Calculated properties

## ordered In0.5Al0.5N [P3m1, #156], (0001) biaxial strain, ε_∥ = +1.5%, ε_⊥ = 0
PBE results
electron effective mass: 0.13 m0

## Hf3Si3N8 [C2, #5]
PBE results
electron effective mass: 0.67 m0

## GaAl2N3 [C222, #21]
r2SCAN results
electron effective mass: 0.30 m0

## Ca4Al6O12S [I-43m]
PW91 results
electron effective mass: 0.44 m0

## ordered Rb0.5Li0.5Ta0.5Nb0.5O3 [R3m, #160]
PBE results
electron effective mass: 0.73 m0

## high-temperature tetragonal NbPO5, under +4.5% shear between [001] and [100]
PBEsol results
electron effective mass: 1.53 m0

## 10H-SiC [P3m1, #156], under uniaxial strain of +3.6% in the [1-100] direction
PBE results
electron effective mass: 0.43 m0
experiment: unstrained SiC (phase not stated): electron mass 0.6 m_e (mean value)

## ordered W0.25Mo0.75S2 [Imm2, #44], biaxially strained by +2.4% in the (010) plane
PBE+D3(BJ) results
electron effective mass: 0.61 m0

## ordered In0.5Al0.5YN2 [P3m1, #156], biaxially strained by +1% in the (0001) plane
LDA results
electron effective mass: 0.17 m0

## ordered Sn0.5Ge1.5SiN4 [Pm, #6], under uniaxial strain of +2.4% in the [100] direction
PBEsol results
electron effective mass: 0.31 m0

## Sc3In3AlN7 [Cm, #8], biaxially strained by +3% in the (001) plane
r2SCAN results
electron effective mass: 0.21 m0

## anti-Ruddlesden-Popper Sr4Sb2O [I4/mmm]
PBE+D3(BJ) results
electron effective mass: 0.21 m0

## NbOI2, 2D form
AM05 results
remark: doubtful
electron effective mass: 0.29 m0

## ordered In0.5Ga0.5Se [P-6m2, #187]
PBEsol+D3(BJ) results
electron effective mass: 0.09 m0

## ordered LiTa0.5Nb0.5O3 [R3, #146]
PBEsol results
remark: doubtful
electron effective mass: 1.33 m0

## ordered Ti0.5Zr0.5O2 [R-3m, #166]
PBEsol results
electron effective mass: 1.60 m0